Simulation summary

gaseous Y(MeCp), name: (methylcyclopentadienyl)yttrium by ωB97X-D3(BJ) (remark: a ground state's spin is unsure) → shortest central atom–ligand distance d(Y–C) 2.597 Å, longest Y(center)–C(ligand) distance 2.612 Å
gaseous YCp3(C2H4) by PBE0-D3(BJ) → shortest Y–C bond distance between the central atom and a ligand 2.669 Å, max. Y-C bond length (central atom to ligand) 3.176 Å, IAO charge on the central Y 1.20 e, QTAIM atomic charge q(Y) at the central atom 1.94 e
gaseous YCp2(OtBu) by PBE0-D3(BJ) → shortest Y–C bond distance between the central atom and a ligand 2.635 Å, max. Y-C bond length (central atom to ligand) 2.655 Å, Y-L bond length (L bound through O) 2.013 Å, IAO charge on the central Y 1.29 e, QTAIM atomic charge q(Y) at the central atom 2.04 e
gaseous YCp2Et by PBE0-D3(BJ) → shortest Y–C bond distance between the central atom and a ligand 2.356 Å, max. Y-C bond length (central atom to ligand) 2.637 Å, IAO charge on the central Y 1.20 e, QTAIM atomic charge q(Y) at the central atom 1.92 e
gaseous YCp2(tBu) by PBE0-D3(BJ) → shortest Y–C bond distance between the central atom and a ligand 2.396 Å, max. Y-C bond length (central atom to ligand) 2.646 Å, IAO charge on the central Y 1.21 e, QTAIM atomic charge q(Y) at the central atom 1.93 e
gaseous YCp2(SH) by PBE0-D3(BJ) → shortest Y–C bond distance between the central atom and a ligand 2.604 Å, max. Y-C bond length (central atom to ligand) 2.623 Å, Y-L bond length (L bound through S) 2.593 Å, IAO charge on the central Y 1.19 e, QTAIM atomic charge q(Y) at the central atom 1.95 e
gaseous YCp3(NCMe), NCMe: acetonitrile by PBE0-D3(BJ) → shortest Y–C bond distance between the central atom and a ligand 2.682 Å, max. Y-C bond length (central atom to ligand) 2.737 Å, Y-L bond length (L bound through N) 2.465 Å, IAO charge on the central Y 1.17 e, QTAIM atomic charge q(Y) at the central atom 1.97 e
gaseous [Y(iBu)3]2 by PBE0-D3(BJ) → shortest Y–C bond distance between the central atom and a ligand 2.335 Å, max. Y-C bond length (central atom to ligand) 2.581 Å, IAO charge on the central Y 1.10 e, QTAIM atomic charge q(Y) at the central atom 1.94 e, d(M···M), M = central atom 3.351 Å